tetragonal Ca$_{2}$RuRh$_{3}$Si$_{4}$ [P$\bar{4}$m2, No. 115], Co$_{\mathrm{Rh}}$ (site 2 of 3), 1 in 12 / PET-OMat-S (machine-learned potential) / substitution energy E$_{sub}$ 1.01 eV
Mg5YPt [Cmcm], Ca substituting for Mg (10-fold site), 1 in 30 / HSE06 / substitution energy E$_{sub}$ 0.15 eV
HfZr2MoN4 [P3m1], C substituting for N (next to 3 Hf and 3 Mo), 1 in 16 / PBEsol / substitution energy E$_{sub}$ 0.79 eV
IrRh2Pt [P4/mmm], Au substituting for Rh, 1 in 16 / PET-OMat-S (machine-learned potential) / substitution energy E$_{sub}$ 0.90 eV
tetragonal AgCu$_{2}$MnSe$_{4}$ [I$\bar{4}$2m, No. 121], Pb$_{\mathrm{Ag}}$, 1 in 4 / SevenNet-0 (machine-learned potential) / substitution energy E$_{sub}$ -0.64 eV
tetragonal Pd$_{3}$Al [I4/mcm, No. 140], Sn$_{\mathrm{Al}}$, 1 in 8 / optB88-vdW (remark: doubtful: it includes the strain energy of another functional's geometry) / substitution energy E$_{sub}$ 0.84 eV
orthorhombic Zr$_{2}$Br$_{5}$Cl [Amm2, No. 38], Ti$_{\mathrm{Zr}}$, 1 in 8 / rVV10 (remark: doubtful) / substitution energy E$_{sub}$ 0.34 eV
tetragonal Ba$_{5}$Au$_{2}$O$_{8}$ [I4/mmm, No. 139], Zn$_{\mathrm{Au}}$, 1 in 4 / PBEsol+D3(BJ) (remark: doubtful: it includes the strain energy of another functional's geometry) / substitution energy E$_{sub}$ -0.81 eV
tetragonal IrIn$_{6}$ [P4/mmm, No. 123], Mg$_{\mathrm{In}}$ (site 1 of 3), 1 in 24 / PET-MAD-S 1.6 (machine-learned potential) / substitution energy E$_{sub}$ -0.36 eV
double perovskite La$_{2}$ZnTiO$_{6}$, Hf$_{\mathrm{La}}$, 1 in 8 / vdW-DF-cx (remark: doubtful: it includes the strain energy of another functional's geometry) / substitution energy E$_{sub}$ 2.38 eV
monoclinic BaPtAs$_{2}$O$_{8}$ [C2/m, No. 12], Bi$_{\mathrm{As}}$, 1 in 6 / SOGGA (remark: doubtful: it includes the strain energy of another functional's geometry) / substitution energy E$_{sub}$ 2.71 eV
InAl3P4 [Pm], B substituting for Al (site 2 of 3), 1 in 12 / vdW-DF2 (remark: doubtful: it includes the strain energy of another functional's geometry) / substitution energy E$_{sub}$ 2.22 eV